Calculated properties

Formula  System  Theory  Remark  Zr 3d5/2 core-level binding energy (CLBE, from the surface's pre-adsorption vacuum level, aligned to one measured peak) [eV]
clean m-ZrO2(001)  surface Zr atom (bonded to 6 O; 0.9 Å below the adsorbate-free surface's top heavy atom) beside reacted EtOH (split into C2H5O (on Zr) and H (on O)), θ = 0.93 nm⁻²  HSE06 ΔSCF on r2SCAN+rVV10 geometries  its lab check passed, but had no case like this; the surface is metastable, as it has a lower form; its calibration, in a metal, may not carry over; other products may be lower; less sure for a transition metal in a compound  187.39